First-principles data

r2SCAN predicts that B2SSbZr4 (P-6m2) has an enthalpy of formation of -1.09 eV/atom.
GFN1-xTB (tight binding) predicts that Ga5AlAs6 (P31m) has a volume per atom of 23.6 A^3/atom.
Stillinger-Weber (force field) predicts that Hg4S2SeTe (I-4) has a K_0 of 56 GPa.
PBEsol predicts that SSbZn (Pmn2_1) has a density of states within about 0.2 eV of the Fermi energy of 0.145 states/eV per atom, a direction-averaged Drude plasma frequency of 3.706 eV and a directionally averaged resistivity–mean free path product of 36.34 10⁻¹⁶ Ω m².
MACE-MPA-0+D3(BJ) (machine-learned potential) predicts that Bi4SOSe2Cl4 (Cm) (remark: doubtful: it relaxed to a cell whose proportions differ from the given one's by over 8%) has an enthalpy of formation of -0.90 eV/atom.
LDA predicts that orthorhombic SeSn (Pnma) (remark: without LO-TO splitting) has an ω_max(Γ) of 184 cm⁻¹.
WC predicts that Ag4Al (Immm) (pressurized to 5 GPa) has a volume per atom of 15.8 A^3/atom.
AM05 gives As2BaMnOTi (Pmmm) a calculated E_g of 0.00 eV.
r2SCAN gives Ga3BAs4 (R3m) (on the lattice of Ga3BP4) a mean NN distance of 2.222 Å and an average As-site bond length (first coordination sphere) of 2.269 Å.
HSE06 gives CuMo2Ti3 (P4/mmm) an enthalpy of formation of -0.05 eV/atom.
SevenNet-0 (machine-learned potential) predicts that MoCu2Al (P63/mmc) has a volume per atom of 14.0 A^3/atom.
PBEsol+DMFT gives AgLaPd2Pt2 (Imm2) a calculated E_g of 0.00 eV.